HSE06 run on Nb11Ti (space group P2/m, No. 10) finished: density of states within about 0.4 eV of the Fermi energy = 1.200 states/eV per atom
r2SCAN-L run on Rh6Mg2C (space group Fm-3m, No. 225) finished: density of states within about 0.4 eV of the Fermi energy = 0.768 states/eV per atom
r2SCAN run on Nb4O5 (space group P4_2/nmc, No. 137), Ru_Nb center, 1 in every 16 substituted finished: density of states within about 0.4 eV of the Fermi energy = 0.251 states/eV per atom
LDA run on Sc5SiS4 (space group I4/m) finished: density of states within about 0.4 eV of the Fermi energy = 0.393 states/eV per atom
HSE06 run on RuMo3 (space group Pm-3n, No. 223) finished: density of states within about 0.4 eV of the Fermi energy = 0.851 states/eV per atom
r2SCAN+SOC run on BaSb3 (space group C2/m, No. 12), Sn_Sb center (3-fold site), 1 in every 24 substituted finished: density of states within about 0.4 eV of the Fermi energy = 0.158 states/eV per atom
PBEsol run on Ag3Cu2 (space group I4/mmm), Ni substituting for Cu, 1 in 10 finished: density of states within about 0.4 eV of the Fermi energy = 0.311 states/eV per atom
SOGGA11 run on MgSc2Al9 (space group P4/mmm), W substituting for Sc, 1 in 8 finished: density of states within about 0.4 eV of the Fermi energy = 0.397 states/eV per atom
HISS run on Al3RhIr2Zr3 (space group P31m, No. 157) finished: density of states within about 0.4 eV of the Fermi energy = 0.426 states/eV per atom
r2SCAN+SOC run on Ge3SiC (space group C2/m, No. 12) finished: density of states within about 0.4 eV of the Fermi energy = 0.063 states/eV per atom
PBEsol run on GaMnVC (space group P-3m1, No. 164), Ti_Mn center, 1 in every 8 substituted finished: density of states within about 0.4 eV of the Fermi energy = 0.621 states/eV per atom, spin polarization ratio near the Fermi energy = 3.09 %, net spin magnetic moment per cell = 13.96 μ_B, highest spin moment of any atom = 1.930 μ_B
r2SCAN+SOC run on Ta3NbC4 (space group R-3m), Ti substituting for Ta (site 3 of 3), 5.56% Ti finished: density of states within about 0.4 eV of the Fermi energy = 0.317 states/eV per atom
MGGAC run on ordered HfS0.25SeTe0.75 (space group P1, No. 1), Zr_Hf center (next to 2 Se and 4 Te), 1 in every 8 substituted finished: density of states within about 0.4 eV of the Fermi energy = 0.149 states/eV per atom
MN12-SX run on CdSb2 (space group P-3m1), Pb substituting for Sb, 1 in 18 finished: density of states within about 0.4 eV of the Fermi energy = 0.364 states/eV per atom
HISS run on Al6Rh6Si2Ge (space group R-3, No. 148) finished: density of states within about 0.4 eV of the Fermi energy = 0.298 states/eV per atom, excess enthalpy over a mechanical mixture of P-3m1 Rh2Al2Si and P-3m1 Rh2Al2Ge = 1.146 meV atom⁻¹
r2SCAN run on PtCaP (space group P-3m1, No. 164), V_Pt^{×} center, 54-site supercell (remark: doubtful) finished: density of states within about 0.4 eV of the Fermi energy = 0.477 states/eV per atom